Formula & Symmetry & Case & Theory & Remark & Result \\
\hline
La3Pt8Ni & R-3m & - & DFT-PBEsol & - & density of electronic states g(E) within roughly 0.4 eV on either side of the Fermi level 0.668 states/eV per atom \\
Pd₈CuAuIn₆ & I4/mmm & - & DFT-PBEsol & - & density of electronic states g(E) within roughly 0.4 eV on either side of the Fermi level 0.351 states/eV per atom; enthalpy of mixing ΔH_mix from the P4/mmm end members Pd₄CuIn₃ and Pd₄AuIn₃ 6.953 meV atom⁻¹ \\
ordered In₀.₇₅Ga₀.₂₅Sb & C2 & selenium replacing antimony (site 1 of 2), 1 out of 12 & DFT-r2SCAN & - & density of electronic states g(E) within roughly 0.4 eV on either side of the Fermi level 0.383 states/eV per atom \\
AlB2-type NbB2 & P6/mmm & neutral C interstitial, 24-atom cell & optB88-vdW & - & density of electronic states g(E) within roughly 0.4 eV on either side of the Fermi level 0.297 states/eV per atom \\
L12 VRh₃ & - & - & DFT-PBEsol & - & density of electronic states g(E) within roughly 0.4 eV on either side of the Fermi level 0.731 states/eV per atom \\
Ca₂IrSn₈ & P4/mmm & - & DFT-HSE06 & - & density of electronic states g(E) within roughly 0.4 eV on either side of the Fermi level 0.314 states/eV per atom \\
LaAl₂Si₂ & I4/mmm & neutral aluminum-site vacancy, 45 atoms per supercell & r²SCAN+SOC & - & density of electronic states g(E) within roughly 0.4 eV on either side of the Fermi level 0.417 states/eV per atom \\
MgY₈S₄ & I4/m & - & DFT-HSE06 & - & density of electronic states g(E) within roughly 0.4 eV on either side of the Fermi level 0.547 states/eV per atom \\
Mg₅GaSn & P4/mmm & cadmium replacing gallium, 1 out of 8 & SG4 & doubtful & density of electronic states g(E) within roughly 0.4 eV on either side of the Fermi level 0.293 states/eV per atom \\
Mg₅In₂Ga & C2/m & - & mBEEF & - & density of electronic states g(E) within roughly 0.4 eV on either side of the Fermi level 0.363 states/eV per atom \\
Zr2ZnIn & P4/mmm & - & DFT-HSE06 & - & density of electronic states g(E) within roughly 0.4 eV on either side of the Fermi level 0.686 states/eV per atom \\
MgTiCu₄In₂ & P4/mmm & scandium replacing titanium, 1 out of 4 & DFT-HSE06 & - & density of electronic states g(E) within roughly 0.4 eV on either side of the Fermi level 0.270 states/eV per atom \\